Computed values

Crystal	Symmetry	Functional	Remark	Energy of mixing from Ba2SrMnO6 and Ba2SrMnS6 in the Fm-3m structure [meV/atom]
Ba2SrMnS4O2	I4/mmm	DFT-r2SCAN	doubtful: it includes the strain energy of another functional's geometry	36.46